{"formula": "OH-terminated SiO2(101) (α-cristobalite, single silanols, 4.9 OH nm⁻²)", "case": "etch step (*NH)(*O)2SiF + HF(g) + HF(g) → (*NH)(*O)SiF2 + *OH + HF(g) (HF breaking the Si-O back bond, with a second HF as the proton's relay; NH in place of one of the site's O neighbours), periodic slab with a lateral area of 1.63 nm²", "xc": "rev-vdW-DF2//r2SCAN+rVV10", "remark": "not checked against measurements; a better way to the gas may need less", "desorption energy of the gaseous product [eV]": 0.46}